First-principles data

Compound  Symmetry  Case  Method  Remark  VBM depth below vacuum [eV]
(110) HgCu2GeS2Te2 surface  Fmm2, orthorhombic  11.6 Å film  GGA-PBEsol  -  5.21
(110) half-Heusler PdZrGe surface  -  10.8 Å film  LAK  -  4.01
AsSeCl  -  sheet  HSEsol  doubtful  6.17
MnCa2I6  R-3, rhombohedral  2D sheet, 2 layers  rVV10  -  6.04
TiS2  R3m  sheet, 3 layers  r²SCAN+D3(BJ)  doubtful  6.43
PbLa2I2  R-3m, rhombohedral  2D sheet, 2 layers  r²SCAN+D3(BJ)  -  4.52
ZrSe2Cl2  -  F dopant on a Cl site in a sheet, 25% F  TPSS  doubtful  5.83
(010) Sc2Ge2Se5 surface  Cm, monoclinic  5.5 Å film  HSE  -  5.52
(010) ordered Sn0.25Si0.25Ge0.5 surface  Pmc21, orthorhombic  21.3 Å film, hydrogen-capped  LAK  -  4.28
(11-20) AuSrP surface  P-6m2, hexagonal  4.3 Å film  r²SCAN+SOC  -  3.39
(100) ordered Mg0.5Hg0.5Te surface  Pmn21, orthorhombic  11.5 Å film  WC  -  5.24
(010) AuSrSbTe3 surface  P21/m, monoclinic  6.6 Å film  HSE12  -  4.98
InGa2AsSb2  Imm2  (010) surface, 12.9 Å film  HSE  -  5.02
(010) Al5PAsSb3 surface  Imm2, orthorhombic  4.2 Å film  r²SCAN  -  5.14
(11-20) LuLaO3 surface  P63/mmc, hexagonal  3.8 Å film  GGA-PBEsol  -  4.88
VAlO3  P21/m  (001) surface, 14.0 Å film  r²SCAN  not the ground state  5.91